Simulation summary

gas-phase ion-pair formation e⁻ + InMe(OSiH3) → InMe⁺ + SiH3O⁻ + e⁻
functional: ωB97M-V//ωB97X-D3(BJ)
remark: not checked against measurements
minimum energy thermochemically required for the reaction at 0 K: 6.96 eV